1. rhombohedral Bi2Se3 (R-3m), Pt on Bi's site: hybrid DFT (HSE06) (remark: a further charge may be stable; this method missed its lab check) highest stable charge q 1 e, q_min (lowest stable charge state) -1 e
2. first intermediate in the aqueous cleavage of the Si-N bond of Si(NH2)(OH)2-NHSiH3 (a cluster model of silicon nitride) by HF with H3PO4, 3 further explicit waters, etchant at 1 mol/L, its parts already together, associative path; at this point: adduct: ωB97M-V/SMD//B3LYP-D4 WBI(Si–N_leaving) 0.79, IAO-derived charge of the silicon center 1.80 e, intrinsic atomic orbital (IAO) charge of the departing nitrogen -1.18 e